Calculated properties

Task: estimate the HSE result for CaSc4Pd5 (P4/mmm).
Answer: electronic DOS in a window of about ±0.2 eV centered on the Fermi energy 0.437 states/eV per atom

Task: estimate the r2SCAN+rVV10 result for a neutral Ge_Tl center in rhombohedral MnTl₂GeCl₆ (R3̄) (30-atom cell) (remark: not the ground state).
Answer: total magnetization of the cell 16 μB and highest spin moment of any atom 4.517 μB

Q: What does HSEsol give for C substituting for N (site 2 of 4) in Ga6AlN7 (I-4m2) (14.3% C) (remark: doubtful: the run may have ended in a false, metastable or unconverged electronic or spin state)?
A: The calculated maximum bandgap in the neighbourhood of the Fermi energy is 1.668 eV, the total magnetization of the cell is 0.000 μB and the highest spin moment of any atom is 0.000 μB.

Q: What does MACE-MPA-0 (machine-learned potential) give for Tl2InTiCl6 (R-3)?
A: The modulus of rigidity (Hill average) is 4.67 GPa, the aggregate Young's modulus Y (VRH) is 12.82 GPa, the C11 is 24.94 GPa, the C12 is 15.05 GPa, the C13 is 12.74 GPa and the C33 is 21.23 GPa.

Q: What does r²SCAN give for the trigonal Al₂EuGe₂ (112̄0) surface (P3̄m1) (4.2 Å film)?
A: The ionization potential (IP) is 3.77 eV.

Task: estimate the r²SCAN result for an Ag_Ni center in hexagonal NiTa (P6₃/mmc) (1 in 18).
Answer: a 4.953 Å, unit-cell parameter c 8.038 Å, ⟨dNN⟩ (dopant site, 12-fold coordination) 2.749 Å and ΔV_atom/V_atom 1.325 %

Q: What does GGA-PBEsol give for a Be_Ge center in monoclinic ZrGeO₄ (C2/c) (1 in 4) (remark: doubtful: it relaxed to a cell whose proportions differ from the given one's by over 8%)?
A: The total magnetization of the cell is 2 μB and the highest spin moment of any atom is 0.282 μB.

Task: estimate the GGA-PBEsol result for a S_I center (site 1 of 2) in monoclinic PbBa₄SeI₂ (P2/m) (1 in 8).
Answer: substitutional energy -0.12 eV

Q: What does optB86b-vdW give for Cr substituting for Sn in Ti3Sn (Pm-3m) (1 in 8) (remark: doubtful: it includes the strain energy of another functional's geometry)?
A: The substitutional energy is 1.49 eV.

Q: What does r2SCAN+D3(BJ)-ATM+SOC give for an Al_Zn center (next to 4 Hf, 4 Y and 3 Zn) in rhombohedral Zn₂Hf₃Y₂ (R3m) (1 in 8)?
A: The electronic DOS in a window of about ±0.4 eV centered on the Fermi energy is 0.666 states/eV per atom.

Q: What does HSE give for tetragonal RbKCl₄F₂ (P4/mmm)?
A: The mixing enthalpy with respect to P4/mmm RbCl₂F and P4/mmm KCl₂F is 4.201 meV per atom.

Task: estimate the DFT-LDA result for the rock salt NpSe (110) surface (8.0 Å film) (remark: doubtful: it includes the strain energy of another functional's geometry).
Answer: surface energy σ 1.46 J/m^2

Q: What does r²SCAN give for a (010)-oriented slab of Y₆N₅F (about 10 Å thick ({110} on the underlying cubic axes), with In for the outermost Y)?
A: The electronic DOS in a window of about ±0.2 eV centered on the Fermi energy is 0.156 states/eV per atom.

Q: What does r2SCAN+SOC give for the tetragonal CuAu₂Sc₃ (101) surface (P4/mmm) (6.3 Å film)?
A: The E_vac − EF is 3.45 eV.

Task: estimate the HSE result for orthorhombic CN (Pnnm).
Answer: mean atomic volume 6.1 A^3/atom

Q: What does HSEsol give for a neutral Vac_Cu center (site 1 of 3) in orthorhombic Cu₅Au (Cmmm) (36-atom cell)?
A: The electronic DOS in a window of about ±0.4 eV centered on the Fermi energy is 0.227 states/eV per atom.

Task: estimate the GGA-PBEsol result for a neutral Ge-on-Rh antisite in Y3RhGe3 (P-1) (28-atom cell, from the pure elements).
Answer: energy of formation 1.32 eV

Task: estimate the HSEsol result for the tetragonal Sn₂Ni₄Ca (101) surface (I4/mcm) (10.9 Å film).
Answer: calculated band gap 0.00 eV

Task: estimate the GAM result for an As_P center in tetragonal NiYP₂ (I4̄m2) (1 in 18).
Answer: substitutional energy 0.56 eV

Task: estimate the MS-PBEl result for a Ga_Zn center in stannite InZn₂CuS₄ (I4̄2m) (1 in 8) (remark: doubtful: it includes the strain energy of another functional's geometry).
Answer: substitutional energy 1.40 eV

Task: estimate the r2SCAN+rVV10 result for trigonal Al₂Ni₂Se₅ (P3̄m1) (remark: not the ground state; doubtful).
Answer: a 3.695 Å, unit-cell parameter c 15.44 Å, calculated density 5.153 g/cm³, average nearest-neighbor distance 2.395 Å and average spacing between adjacent layers 15.44 Å

Q: What does HSE12 give for the trigonal Zn₂CdSTe₂ (112̄0) surface (P3m1) (6.4 Å film)?
A: The calculated band gap is 2.85 eV.

Q: What does vdW-DF3-opt1 give for the hexagonal Al₅CuY₃ (101̄0) surface (P6̄2m) (12.0 Å film) (remark: doubtful: it includes the strain energy of another functional's geometry)?
A: The surface energy σ is 1.46 J/m^2.

Q: What does DFT-LDA give for a sheet of WMoO6 (Pm) (1 layer) (remark: doubtful: it includes the strain energy of another functional's geometry)?
A: The enthalpy of formation is -2.31 eV/atom.

Q: What does GGA-PBEsol give for the tetragonal Ag₃AsS₄ (100) surface (I4̄2m) (11.3 Å film)?
A: The calculated band gap is 0.78 eV.

Task: estimate the GGA-PBEsol result for a neutral Vac_Si center (14-fold site) in orthorhombic TaTi₃Ge₂Si₆ (C222) (24-atom cell).
Answer: electronic DOS in a window of about ±0.4 eV centered on the Fermi energy 0.454 states/eV per atom

Q: What does HSE give for CaMg2PBi (P3m1)?
A: The calculated band gap is 1.19 eV.

Task: estimate the GGA-PBEsol result for monoclinic GaZrHf₃Si (C2).
Answer: longitudinal sound speed in the polycrystalline material 4.762 km/s, transverse acoustic velocity vT in polycrystalline form 2.763 km/s and Debye temperature derived from elastic moduli 343.2 K

Q: What does GGA-PBEsol give for Y3Au2Ag3 (P-62m)?
A: The C33 is 111.5 GPa, the C44 is 38.00 GPa, the Poisson's ratio νH in the Hill approximation is 0.328, the longitudinal sound speed in the polycrystalline material is 3.743 km/s, the transverse acoustic velocity vT in polycrystalline form is 1.893 km/s and the Debye temperature derived from elastic moduli is 225.9 K.

Q: What does vdW-DF2 give for a free-standing 2D crystal of monoclinic Mo₂WNb₂S₁₀ (Cm) (2 layers)?
A: The E_vac − EF is 6.07 eV.

Task: estimate the HSE result for a Mg_In center in rhombohedral Al₄InAsSb₄ (R3m) (1 in 4) (remark: doubtful).
Answer: calculated maximum bandgap in the neighbourhood of the Fermi energy 0.424 eV, total magnetization of the cell 0.000 μB and highest spin moment of any atom 0.000 μB

Task: estimate the LAK result for monoclinic VLi₃O₄ (P2/c) (remark: doubtful: it includes the strain energy of another functional's geometry).
Answer: enthalpy of formation -2.56 eV/atom